First-principles data

Within r2SCAN+rVV10, Cs<sub>3</sub>As<sub>2</sub>Cl<sub>9</sub> [P-3m1, no. 164] is found to have a ΔE<sub>f</sub> of -1.61 eV/atom.